Simulation summary

With HSE06 hybrid DFT, we obtain for a (110) slab of HfIrCoAl (No. 216) (6.5 Å thick film) a calculated Eg of 0.00 eV.